| crystal | symmetry | system | functional | result |
|---|---|---|---|---|
| Ge9Si2Sn3 | No. 1 | neutral silicon on the tin site (SiSn) (site 1 of 3), 28-atom supercell | r²SCAN | computed gap between filled and empty levels 0.034 eV |
| BCu2InS4 | No. 82 | arsenic substituting for sulfur (AsS), 1 in every 20 substituted | PBE0 | computed gap between filled and empty levels 1.360 eV; net spin moment of the cell 1 μB; largest spin moment on one atom 0.177 μB |
| CdHgSTe | No. 160 | arsenic substituting for sulfur (AsS), 1 in every 7 substituted | rMS-RPBEl | computed gap between filled and empty levels 0.000 eV |
| CaLa2ZrO6 | R3 | Ce substituting for La (site 2 of 2), 1 in 6 | PBE0-1/3 | computed gap between filled and empty levels 5.446 eV; net spin moment of the cell 1 μB; largest spin moment on one atom 0.977 μB |
| AsInS | No. 11 | - | LDA | computed gap between filled and empty levels 0.000 eV |
| ScInGaN3 | P-3m1 | Pb substituting for Sc, 1 in 8 | r²SCAN | computed gap between filled and empty levels 0.000 eV |
| strontium vanadium oxide SrV2O5 | No. 11 | - | HSE06 | computed gap between filled and empty levels 3.348 eV; largest spin moment on one atom 0.774 μB |
| cadmium zinc telluride Cd3Zn4Te7 | No. 160 | gallium substituting for zinc (GaZn) (site 4 of 4), x_Ga = 25% | HSE06 | computed gap between filled and empty levels 0.000 eV |